Within r2SCAN shifted to the HSE06 gap with spin–orbit coupling, PbCuAsS3 (Pmn21) is found to have a refractive index for 589 nm light polarised parallel to the a-axis of 3.33, an index of refraction for b-polarized light (589 nm) of 3.51 and a nc(589 nm) of 3.37. NaBa3Nd3Si6O20 (Ama2) was studied in r2SCAN shifted to the HSE06 gap, where its refractive index for 589 nm light polarised parallel to the a-axis equals 1.69, its index of refraction for b-polarized light (589 nm) equals 1.70 and its nc(589 nm) equals 1.70. Within r2SCAN+rVV10 shifted to the HSE06 gap, C2H14N2O16P4Sc2 (P2/c, No. 13) is found to have a 589 nm refractive index along an indicatrix axis inclined at 52° to a of 1.62, an index of refraction for b-polarized light (589 nm) of 1.62 and a refractive index (589 nm, 23° from c) of 1.66. Within r2SCAN+rVV10 shifted to the HSE06 gap, K2AgRhBr6 (P-3m1, No. 164) is found to have a RI at 589 nm (polarization ⊥ c) of 2.12 and a nc(589 nm) of 2.09. Within r2SCAN shifted to the HSE06 gap, GdNpO4 (P4/mmm, No. 123) is found to have a RI at 589 nm (polarization ⊥ c) of 2.94 and a nc(589 nm) of 2.33. VOBr (Pmmn) was studied in r2SCAN+U+rVV10 shifted to the HSE06 gap, where its refractive index for 589 nm light polarised parallel to the a-axis equals 2.22, its index of refraction for b-polarized light (589 nm) equals 2.07 and its nc(589 nm) equals 2.13. KLiCoCl4 (P21/m, No. 11) was studied in r2SCAN+U+rVV10 shifted to the HSE06 gap, where its index of refraction for b-polarized light (589 nm) equals 1.67, its refractive index (589 nm, 15° from c) equals 1.67 and its 589 nm refractive index along an indicatrix axis inclined at 29° to a equals 1.71. Sr3Y2PuN6 (C2/m, No. 12) was studied in r2SCAN shifted to the HSE06 gap, where its refractive index (589 nm, 8° from c) equals 2.54, its index of refraction for b-polarized light (589 nm) equals 2.90 and its index of refraction at 589 nm approximately perpendicular to the bc-plane equals 2.92. Within r2SCAN+rVV10 shifted to the HSE06 gap, Cs2NaTlAs2 (Ibam, No. 72) is found to have a refractive index for 589 nm light polarised parallel to the a-axis of 3.50, an index of refraction for b-polarized light (589 nm) of 3.54 and a nc(589 nm) of 3.90. C15H22O3 (P1, No. 1) was studied in r2SCAN+rVV10 shifted to the HSE06 gap, where its 589 nm refractive index along an indicatrix axis inclined at 53° to a equals 1.55, its principal refractive index at 589 nm (36° from b) equals 1.76 and its refractive index (589 nm, 33° from c) equals 1.77. Within r2SCAN+U shifted to the HSE06 gap, Li4CrOsO6 (C2, No. 5) is found to have an index of refraction at 589 nm for light polarized perpendicular to the ab-plane of 2.13, an index of refraction for b-polarized light (589 nm) of 2.29 and a refractive index for 589 nm light polarised parallel to the a-axis of 2.31. BaAgCd2F8 (P-1, No. 2) was studied in r2SCAN shifted to the HSE06 gap, where its 589 nm refractive index along an indicatrix axis inclined at 52° to a equals 1.56, its refractive index (589 nm, 40° from c) equals 1.66 and its principal refractive index at 589 nm (38° from b) equals 1.71. Within r2SCAN+U shifted to the HSE06 gap, Na4Co3PaO8 (C2/m, No. 12) is found to have a refractive index (589 nm, 18° from c) of 1.90, an index of refraction for b-polarized light (589 nm) of 2.06 and a 589 nm refractive index along an indicatrix axis inclined at 16° to a of 2.45. C6H3ONCl4 (P-1, No. 2) was studied in r2SCAN+rVV10 shifted to the HSE06 gap, where its 589 nm refractive index along an indicatrix axis inclined at 57° to a equals 1.66, its refractive index (589 nm, 40° from c) equals 1.79 and its 589 nm refractive index along an indicatrix axis inclined at 40° to a equals 2.14. Within r2SCAN+rVV10 shifted to the HSE06 gap, SrBi2Se4 (R-3m, No. 166) is found to have a RI at 589 nm (polarization ⊥ c) of 4.23 and a nc(589 nm) of 3.66. Within r2SCAN+rVV10 shifted to the HSE06 gap, C11H17ClPd (P-1, No. 2) is found to have a 589 nm refractive index along an indicatrix axis inclined at 50° to a of 1.76, a principal refractive index at 589 nm (24° from b) of 1.87 and a 589 nm refractive index along an indicatrix axis inclined at 40° to a of 1.93. Within r2SCAN shifted to the HSE06 gap, LiBSe2 (I-42d, No. 122) is found to have a RI at 589 nm (polarization ⊥ c) of 2.54 and a nc(589 nm) of 2.52. C20H22O4 (C2, No. 5) was studied in r2SCAN+rVV10 shifted to the HSE06 gap, where its 589 nm refractive index along an indicatrix axis inclined at 23° to a equals 1.56, its refractive index (589 nm, 26° from c) equals 1.94 and its index of refraction for b-polarized light (589 nm) equals 1.95. CoTaTe2 (P3m1, No. 156) was studied in r2SCAN+rVV10 shifted to the HSE06 gap, where its RI at 589 nm (polarization ⊥ c) equals 4.16 and its nc(589 nm) equals 3.30. Na2Sc3Cl8 (Cm, No. 8) was studied in r2SCAN shifted to the HSE06 gap, where its refractive index along a* (λ = 589 nm) equals 1.80, its index of refraction for b-polarized light (589 nm) equals 2.74 and its nc(589 nm) equals 2.97. Within r2SCAN+U shifted to the HSE06 gap, MnSn(PO4)2 (P21/m, No. 11) is found to have a 589 nm refractive index along an indicatrix axis inclined at 31° to a of 1.72, a principal refractive index at 589 nm (5° from b) of 1.72 and a refractive index (589 nm, 30° from c) of 1.73. KCu(HSeO3)2Cl (P2/c, No. 13) was studied in r2SCAN shifted to the HSE06 gap, where its index of refraction for b-polarized light (589 nm) equals 1.71, its index of refraction at 589 nm approximately perpendicular to the bc-plane equals 1.72 and its refractive index (589 nm, 7° from c) equals 1.83. Within r2SCAN+rVV10 shifted to the HSE06 gap, C8H20Cu3N2O14P4 (P-1, No. 2) is found to have an index of refraction at 589 nm approximately perpendicular to the bc-plane of 1.61, a refractive index (589 nm, 6° from c) of 1.67 and a principal refractive index at 589 nm (29° from b) of 1.69. Sr3In2(SeO3)6 (R-3c, No. 167) was studied in r2SCAN shifted to the HSE06 gap, where its RI at 589 nm (polarization ⊥ c) equals 1.85 and its nc(589 nm) equals 1.73.